| formula | symmetry | case | functional | result |
|---|---|---|---|---|
| ThNi2 | Fd-3m | Pt substituting for Ni, 1 in 16 | DFT-PBEsol | substitutional energy -1.12 eV |
| Si2CN4 | #41 | (100) slab, slab thickness = 13.8 Å | DFT (LDA) | conduction band minimum below the vacuum level 3.25 eV |